Computed values

With r2SCAN, we obtain for vacancy-mediated migration of Zn in gold dialuminide (AuAl2) in Fm-3m (on the Al sublattice, in a pair with one Al vacancy) (remark: not checked against measurements) a solute–vacancy binding energy (positive = attractive) of 0.05 eV. Calculations on Ge(111) with a full Cl monolayer, one per outermost Ge, plus 14.4 adsorbed O per nm² (surface area of 1.25 nm² per cell) with r2SCAN+rVV10 (remark: a rebuilt layer, which a real surface needn't reach) yield a mean net atomic charge (Bader) before modification, surface Ge that gains 4 added O neighbors of 0.26 e, a final-state mean Bader charge of surface germanium bonded to 4 added O of 2.11 e, an average backbond length to Ge before the modification for surface Ge bound to 4 of the added O (intact backbonds only) of 2.448 Å and a mean bond distance from surface Ge carrying 4 added O to its back-bonded Ge neighbors, intact bonds, after modification of 2.424 Å. Calculations on P at the Si position paired with N at the O position in zirconium(IV) silicate (ZrSiO4) in I41/amd (q = -2) with r2SCAN yield an average Bader charge of 3 O atoms 3.3 Å from the defect center of -1.47 e, a QTAIM charge of a single Zr atom 3.4 Å away from the defect centre of 2.71 e, a QTAIM charge of a single O atom 3.5 Å away from the defect centre of -1.50 e, a QTAIM charge of a single O atom 3.8 Å away from the defect centre of -1.49 e, a QTAIM charge of a single Zr atom 4.2 Å away from the defect centre of 2.67 e and a QTAIM charge of a single O atom 4.4 Å away from the defect centre of -1.51 e. Calculations on migration of the I interstitial in tantalum(III) nitride (TaN) in P-6m2 (I replacing N at rest, the N atom expelled, fastest in-plane direction of (001), under 1 bar of I2 gas, ideal dilute solution, no compound phase) with PBEsol + harmonic transition-state theory on rescaled r2SCAN geometries and vibrations (remark: not checked against measurements; the small cell strains the interstitial, raising its energy; the small cell strains the saddle, raising its energy; one saddle of the network is mostly a move of host atoms, with an assumed prefactor; a lower path may have been missed) yield a log₁₀ of the permeability Φ (atoms m⁻¹ s⁻¹) at 100 °C of -263.7, a log₁₀ of the permeability Φ (atoms m⁻¹ s⁻¹) at 400 °C of -138.6 and a log₁₀ of the permeability Φ (atoms m⁻¹ s⁻¹) at 800 °C of -80.6. Calculations on a C atom (bonded to H and 2 C, and to Mo of the surface) of intact adsorbed RuCp2 on clean Mo(110) (coverage = 0.89/nm2) with r2SCAN ΔSCF on r2SCAN+rVV10 geometries (remark: not checked against measurements; partly dissociated, with a bond stretched by over 18%) yield a work-function-corrected C 1s BE shift (adsorbate-free surface Φ added) relative to C bonded to H, 2 C and Ru in gas-phase Ru(C5H5)2 of -1.56 eV, an initial-state part of the C 1s shift (relative to C bonded to H, 2 C and Ru in gaseous RuCp2, after adding the adsorbate-free surface's work function) of 1.15 eV and a final-state (screening) part of the C 1s shift (relative to C bonded to H, 2 C and Ru in gaseous RuCp2, after adding the adsorbate-free surface's work function) of -2.71 eV. Calculations on an In atom (bonded to 6 O; 2.83 Å from the defect) at interstitial H (charge -1; as H on metal; nearest metals Zn at 1.7 Å, In at 1.8 Å, In at 2.8 Å, In at 2.8 Å and Ga at 3.4 Å) in non-crystalline In–Ga–Zn oxide with [In]:[Ga]:[Zn] = 3:1:2 with HSE06 on r2SCAN geometries (remark: such values missed their lab check, which had only other elements; a learned potential made the glass; usually not the lowest form at this charge) yield a ¹¹⁵In quadrupole coupling C_Q (eQV_zz/h) of -221 MHz. Calculations on HCOOH* → HCOO* + H* on Ru(0001) with 2.9 trimethylenemethane units per nm² preadsorbed (1.02 nm² cell, tmm: trimethylenemethane) with harmonic transition-state theory on optB88-vdW//rev-vdW-DF2 (remark: the same calculation in rev-vdW-DF2 missed its lab check on clean surfaces' barriers; the barrier may be too high, as the path starts above the reactants' lowest state; any barrier to entering the layer is left out) yield a decadic logarithm of the reactive sticking coefficient at 300 °C in the absence of blocking by the layer of -3.1. With ωB97M-V/SMD//B3LYP-D4, we obtain for the wet-etch step in which aqueous F⁻ breaks the Si-H bond on silicon (modeled as the cluster Si(SiH3)3-H) (with 6 extra explicit water molecules and 1 M etchant, via an associative route) (remark: this method missed its lab check) an E_elec(RC) rel. to isolated reactants of -34.4 kJ mol⁻¹, an electronic energy of the Si–F bond-forming first transition state with respect to the separated reactants of 4.3 kJ mol⁻¹, an E_elec rel. to isolated reactants (INT, adduct) of -1.4 kJ mol⁻¹, an electronic energy of the second transition state (Si–H bond breaking with hydrogen transfer) with respect to the isolated reactants of 71.9 kJ mol⁻¹ and an electronic energy of the post-reactive complex measured from the reactants at infinite separation of -31.1 kJ mol⁻¹. Calculations on the band of the twist of CH2 bonded to C and Si (mixed with the rock of CH3 bonded to C; one mode per cell) at the reacting site before the step O-H* + O-Si(nPr)Cl2* → (O)2Si(nPr)Cl* + HCl (earlier: Si(nPr)Cl3 binds at O-H and loses Cl as HCl) on SiO2 (amorphous, surface OH: 4.1 nm⁻²) (in-plane cell area of 1.5 nm²) with rev-vdW-DF2 (remark: not checked against measurements; one small patch, and a learned potential made the glass) yield an IR band intensity per simulation cell (electric field along the surface normal) of 11 km/mol. Calculations on an In atom (bonded to 6 O; 3.78 Å from the defect) at an O vacancy holding one H (charge -1; as H on metal; the missing O was bonded to 2 Ga and 1 Zn; nearest metals Ga at 1.5 Å, Ga at 1.5 Å, Zn at 2.0 Å, Zn at 3.8 Å and In at 3.8 Å) in glassy InGaZnO4 with HSE06 on r2SCAN geometries (remark: such values missed their lab check, which had only other elements; a learned potential made the glass; metals trap two of the electrons, and in HSE06 such forms are almost never as stable as charge +1; the sign means little, as η is near 1) yield a ¹¹⁵In quadrupole coupling C_Q (eQV_zz/h) of -244 MHz. Calculations on the 2nd TS of Si-O scission in SiO2 wet etching (etchant H3PO4, water solvent, cluster model Si(OSiH3)2(OCH3)-OSiH3) (3 further explicit waters, etchant at 1 mol/L, associative path; at this point: H transfer) with B3LYP-D4/C-PCM yield a Si–O(leaving group) distance of 1.657 Å and an imaginary frequency magnitude of 449 cm-1. With r2SCAN on r2SCAN+rVV10 geometries, we obtain for the reaction Al-O + HCl → Al-Cl + H-O of one molecule with one Al-O bond in amorphous Al2SiO5 (at one 1.92 Å bond picked for a low transition state, with the attacked Al bonded to 5 O, and the leaving O to 3 Al at angles of 124° and 127° to the bond) (remark: the same calculation in r2SCAN+rVV10 missed its lab check on reaction energies; a learned potential made the glass; the search is unsure in glasses with a metal) an overall reaction energy from the free gas molecule and guest-free glass to the product (negative if downhill) of -0.68 eV. Calculations on BP (F-43m) with Si on 6.25% of the B sites (2.7×10²¹ cm⁻³) (periodic array of neutral dopants, at the undoped r2SCAN lattice, no spin-orbit coupling) with TASK on r2SCAN geometries (remark: not checked against measurements) yield a doping-induced valence band edge shift (aligned at the host cores) of -0.087 eV, a spectral weight retained by the valence band edge of 99 %, a Si contribution to the valence band maximum of 2.5 %, a doping-induced conduction band edge shift (aligned at the host cores) of -0.216 eV, a Bloch spectral weight of the CB edge of 99 % and a Si share of the CB edge of 5.5 %. Calculations on an N atom (in C6H18HfN3; bonded to 2 C and Hf, and to Hf of the surface; one of 2 alike) of the adsorbed product of the step O-H* + HfCp(NMe2)3 → O-Hf(NMe2)3* + CpH on hydroxylated monoclinic HfO2(-111), with 2.3 terminal OH and 2.3 bridging OH per nm² (coverage 0.76 per nm²) with PBEsol ΔSCF on r2SCAN+rVV10 geometries (remark: not checked against measurements; the product may have lower forms) yield a N 1s binding-energy shift relative to gas-phase HfCp(NMe2)3 (N bonded to 2 C and Hf), averaged over 3 atoms of this kind of 0.15 eV. Calculations on the reaction Hf-O + NH3 → Hf-NH2 + H-O of one molecule with one Hf-O bond in HfAl2O5 with an amorphous structure (one Hf–O bond (3.89 Å, chosen for a low saddle-point energy), Hf under attack 6-fold coordinated by O, leaving O shared by 1 Al and 2 Hf at 64°, 67° and 134° to the bond) with rev-vdW-DF2 on r2SCAN+rVV10 geometries (remark: barely checked against measurements; a learned potential made the glass; other bonds change too; probably about 0.2 eV too low, to judge by coupled cluster on molecules; the search is unsure in glasses with a metal; the attacked bond doesn't fully break; a higher saddle may lie on the way; counted from a lower form of the glass) yield a ΔE‡ (relative to the separated gas molecule and glass) of 0.03 eV. With G0W0@r2SCAN + r2SCAN relaxation energies, we obtain for Bi on Al's site in MgAl2O4 spinel in Fd-3m (remark: spin-orbit coupling matters here, and is left out; the host's gap may be too narrow; not converged with the cell's size; not checked against measurements) a charge-state transition level (1+/0) referenced to the VBM of 3.29 eV.